Simulation summary

SnGe3 [C2/m], neutral Sn-on-Ge antisite (site 6 of 6), 32-atom cell, Sn-rich; r2SCAN; defect formation energy 0.17 eV
La3Ag2Al7 [R-3m], neutral point defect V_{La} (20-fold site), 48-atom cell, from the pure elements; MS1 (remark: doubtful: it includes the strain energy of another functional's geometry); defect formation energy 3.49 eV
Ti2ZnSn [P4/mmm], neutral point defect V_{Ti}, 32-atom cell, from the pure elements; PBEsol; defect formation energy 1.52 eV
Na3BS3 [C2/c], neutral point defect F_{i}, 28-atom cell, from the pure elements; r2SCAN; defect formation energy -1.76 eV
Mg3Pd4In2 [P-3m1], neutral point defect V_{In}, 36-atom cell, from the pure elements; r2SCAN; defect formation energy 2.25 eV
Sc5Ni2Bi [I4/mcm], neutral point defect V_{Ni}, 32-atom cell, from the pure elements; PBEsol; defect formation energy 1.87 eV
ScAlN2 [Pm], neutral Al vacancy (site 3 of 4), 32-atom cell, from the pure elements; r2SCAN+rVV10 (remark: doubtful: it includes the strain energy of another functional's geometry); defect formation energy 8.84 eV
HfAg3 [P4/nmm], neutral H interstitial, 32-atom cell, Hf-rich; r2SCAN; defect formation energy -0.32 eV
Pb6S2Se3Te [P-1], neutral point defect V_{Se} (site 2 of 2), 36-atom cell, from the pure elements; r2SCAN+SOC (remark: doubtful: it includes the strain energy of another functional's geometry); defect formation energy 2.07 eV
ScRh3B2 [P6/mmm], neutral point defect V_{Sc}, 36-atom cell, from the pure elements; MACE-MPA-0 (machine-learned potential); defect formation energy 3.13 eV
LaIrAs2 [R-3m], neutral point defect V_{Ir}, 32-atom cell, from the pure elements; PET-MAD-S 1.6 (machine-learned potential); defect formation energy 2.30 eV
In4Al3As4Sb3 [Imm2], neutral point defect V_{As} (site 4 of 4), 28-atom cell, from the pure elements; HSE06 (remark: doubtful: it includes the strain energy of another functional's geometry); defect formation energy 3.07 eV
BaPtP2 [P2/m], neutral point defect V_{Ba}, 32-atom cell, from the pure elements; r2SCAN; defect formation energy 3.46 eV
SrInBi2 [P4/mmm], neutral point defect O_{i}, 32-atom cell, from the pure elements; PBEsol; defect formation energy -2.00 eV
CaY2Pd [P4/mmm], neutral point defect V_{Ca}, 32-atom cell, from the pure elements; r2SCAN+rVV10; defect formation energy 1.20 eV
ordered Sc0.5Ga0.25Al0.25N [Pm], neutral point defect Al_{i}, 32-atom cell, from the pure elements; r2SCAN; defect formation energy 3.89 eV
Y2RhGa6 [P-3], neutral point defect Rh_{Y}, 27-atom cell, from the pure elements; r2SCAN; defect formation energy 1.89 eV
Ta3Mo5 [R3m], neutral point defect V_{Ta} (next to 4 Mo and 4 Ta), 32-atom cell, Ta-rich; PET-OMat-S (machine-learned potential); defect formation energy 3.28 eV
ordered Sr0.5Ca0.5CuP [P-3m1], neutral point defect V_{Ca}, 24-atom cell, from the pure elements; r2SCAN; defect formation energy 3.77 eV
WSSe [Pmma], neutral point defect Se_{i}, 24-atom cell, from the pure elements; PET-OMat-S+D3(BJ) (machine-learned potential) (remark: doubtful: the cells may differ in a second way, such as a distortion that only some of them made, so their differences needn't come from the stated change); defect formation energy 2.98 eV
LaZrN2 [R-3m], neutral point defect V_{N}, 28-atom cell, from the pure elements; MACE-MPA-0 (machine-learned potential); defect formation energy 3.35 eV
K5AuI4 [I4/mmm], neutral point defect Li_{i}, 30-atom cell, from the pure elements; r2SCAN; defect formation energy 1.05 eV
Ti6Ge2Si [P31m], neutral point defect Ti_{Ge}, 54-atom cell, from the pure elements; HSE06 (remark: doubtful: it includes the strain energy of another functional's geometry); defect formation energy 3.39 eV
Ta2WN3 [P3], neutral point defect V_{Ta} (6-fold site), 36-atom cell, from the pure elements; PBEsol; defect formation energy 0.28 eV
CsPbBiCl6 [P312], neutral Cs interstitial, 27-atom cell, from the pure elements; LDA (remark: doubtful: it includes the strain energy of another functional's geometry); defect formation energy -1.18 eV
Si8C7Ge [F-43m], neutral point defect Si_{C} (site 1 of 2), 64-atom cell, from the pure elements; HSE06 (remark: doubtful: it includes the strain energy of another functional's geometry); defect formation energy 2.22 eV
Fe3PtNi4 [I4/mmm], neutral Ni-on-Pt antisite, 32-atom cell, from the pure elements; r2SCAN; defect formation energy 0.55 eV
ordered Rb0.4Na0.6Br [C2/m], neutral point defect V_{Rb}, 30-atom cell, from the pure elements; vdW-DF2 (remark: doubtful: it includes the strain energy of another functional's geometry); defect formation energy 4.72 eV
IrAu2Zn5 [C2/m], neutral point defect V_{Zn} (next to 4 Ir and 8 Zn), 32-atom cell, from the pure elements; r2SCAN (remark: doubtful); defect formation energy -0.07 eV
Y6Al2N [Fm-3m], neutral point defect H_{i}, 36-atom cell, from the pure elements; PET-OMat-S (machine-learned potential); defect formation energy -0.93 eV
Hf5TaC4N2 [P-3m1], neutral point defect V_{N}, 36-atom cell, from the pure elements; HSE06 (remark: doubtful: it includes the strain energy of another functional's geometry); defect formation energy 3.00 eV
ScAgSnS4 [Imma], neutral point defect Ag_{Sn}, 28-atom cell, from the pure elements; MACE-MPA-0 (machine-learned potential); defect formation energy 2.62 eV